cubic AlLaO3 (space group Pm-3m) | GGA-PBEsol | conduction-band effective mass: 0.54 m0
Sn3S4Se2 (space group P-3m1) | PBE+D3(BJ) | conduction-band effective mass: 0.34 m0
Y2Sc2InN5 (space group R3m), uniaxial strain ∥ [0001]: -2.25%, transverse dimensions constant | RPBE | conduction-band effective mass: 0.34 m0
ordered Mg0.5Cd0.5GaAlO4 (space group Imm2), uniaxial [100] strain of +2% | r²SCAN | conduction-band effective mass: 0.31 m0
SnSrHf2O6 (space group P4/mmm) | LDA | conduction-band effective mass: 0.63 m0
ordered YSc0.5Ga0.5N2 (space group R3m) | GGA-PBE | conduction-band effective mass: 0.29 m0
ordered Sn0.25Ge0.5Si0.25O2 (space group Cmm2) | GGA-PBEsol | conduction-band effective mass: 0.25 m0
ordered In0.75Al0.25N (space group Pm), under biaxial strain of +1.5% in the (100) plane, other dimensions fixed | r²SCAN | conduction-band effective mass: 0.10 m0
Sr2ScTaO6 (space group P4/mmm) | GGA-PBEsol (remark: doubtful) | conduction-band effective mass: 0.42 m0
ordered Cd0.25Mg0.75S0.75Te0.25 (space group P3m1), ε_biax = +1% in the (0001) plane | GGA-PBEsol | conduction-band effective mass: 0.20 m0
cotunnite (lead chloride) | GLLB-SC (remark: doubtful) | conduction-band effective mass: 0.91 m0
TaNbO5 (space group Pmn21) | MS2 | conduction-band effective mass: 0.60 m0
ordered W0.75Mo0.25Se2 (space group Imm2), ε_biax = -2.25% in the (010) plane | GGA-PBE (remark: doubtful) | conduction-band effective mass: 0.41 m0
W2Mo2S5Se3 (space group Pm), +1.2% uniaxial strain along [100] | GFN1-xTB (tight binding) | conduction-band effective mass: 0.83 m0
ordered Ta0.75Nb0.25NO (space group Cm), under biaxial strain of +3% in the (001) plane, other dimensions fixed | mBJ | conduction-band effective mass: 1.44 m0
LaYAlScO6 (space group R3) | GGA-PBE | conduction-band effective mass: 0.62 m0
CdS (space group P63mc), +3.6% shear strain between [11-20] and [1-100] | GGA-PBE | conduction-band effective mass: 0.12 m0; vs measured: unstrained CdS (phase not stated): electron mass 0.2 m_e (isotropic)
rock-salt rubidium fluoride (space group Fm-3m), under biaxial strain of -3% in the (110) plane, other dimensions fixed | RPBE+D3 | conduction-band effective mass: 0.50 m0
ordered Mg0.25Zn0.75O (space group Pmm2) | SCAN | conduction-band effective mass: 0.24 m0
HfSO5 (space group Pnma) | r²SCAN | conduction-band effective mass: 0.95 m0
ZnSnPbCl6 (space group P312) | WC | conduction-band effective mass: 0.33 m0
ordered Sn0.5Si0.5O2 (space group Cmmm) | PBEsol+U | conduction-band effective mass: 0.27 m0
HfPtS2Se2 (space group Pm) | GGA-PBE | conduction-band effective mass: 0.49 m0
GeSi2N4 (space group Pm), [010]–[100] shear strain: +3% | GGA-PBE | conduction-band effective mass: 0.41 m0